First-principles data

dicobalt boride(111) surface in Fddd, orthorhombic, Co termination above 2 Co | DFT (r2SCAN) | site-projected magnetic moment of the outermost Co atoms: 1.66 μ_B
MgO3V(111) surface in Cmcm, orthorhombic, O termination above O and MgV | r2SCAN+U | site-projected magnetic moment of the outermost V atoms: 0.67 μ_B
Nb4Si3V(101) surface in I4/mcm, tetragonal, Nb termination above Si | DFT (r2SCAN) | site-projected magnetic moment of the outermost V atoms: 1.55 μ_B
Co5Ir(001) surface in C2/m, monoclinic, half a layer of Ir termination above Co | DFT (r2SCAN) | site-projected magnetic moment of the outermost Ir atoms: 0.92 μ_B | site-projected magnetic moment of the outermost Co atoms: 2.12 μ_B